Calculated properties

amorphous SiO2 of ordinary density, built by bond switching, one CH4 molecule, at one cell's lowest site, centred 3.2 Å from the nearest atom of the undisturbed glass, closest contact H to O 2.65 Å, at rest by r2SCAN+rVV10 (remark: the glass is a bond-switching model) → guest harm. vib. freq. (7th highest, glass fixed) 1310 cm⁻¹, guest harm. vib. freq. (8th highest, glass fixed) 1310 cm⁻¹, guest harm. vib. freq. (9th highest, glass fixed) 1300 cm⁻¹, guest harm. vib. freq. (10th highest, glass fixed) 190 cm⁻¹, guest harm. vib. freq. (11th highest, glass fixed) 150 cm⁻¹, guest harm. vib. freq. (12th highest, glass fixed) 110 cm⁻¹